First-principles data

pristine RuAl (110) facet, surface Ru atom (bonded to 6 Al and 4 Ru, and to I of the adsorbate; 0.1 Å above the adsorbate-free surface's top heavy atom; one of 6 alike) beside intact adsorbed HfI4, surface coverage 1.00 nm⁻²; PBEsol ΔSCF on r2SCAN+rVV10 geometries (remark: its lab check passed, but had no case like this; partly dissociated, with a bond stretched by over 18%; its calibration, in a metal, may not carry over); Ru 3d5/2 core-level binding energy relative to EF (calibrated against one experimental peak) 278.59 eV
gas-phase dissociative electron attachment e⁻ + HfEt → Hf + C2H5⁻; r2SCAN-D4//ωB97X-D3(BJ) (remark: not checked against measurements; an atom's spin-orbit lowering may be too small); thermodynamic energy threshold E_thr at 0 K 3.05 eV
InMg (P4/mmm, #123), J ⟂ [001] within the (110) surface plane, single crystal, Fuchs-Sondheimer-type diffuse surfaces with p = 0; r2SCAN + a Boltzmann size-effect model (remark: not checked against measurements; its bulk resistivity comes from a calculation that missed its lab check); electrical resistivity as a 5 nm thin film at 295 K 16.2 micro-ohm cm; electrical resistivity as a 10 nm thin film at 295 K 11.0 micro-ohm cm; electrical resistivity as a 20 nm thin film at 295 K 8.01 micro-ohm cm
ClF3 on bare TiN(111) (Ti termination), coverage 1.08 per nm², reacted: split into Cl (on Ti) and 3 × F (on Ti), 3 Cl-F bonds opened; r2SCAN+rVV10 (remark: may include a change of the slab's magnetic state; the slab's magnetism is unchecked; the slab's magnetism is probably much exaggerated); nonlocal dispersion component of E_ads -0.34 eV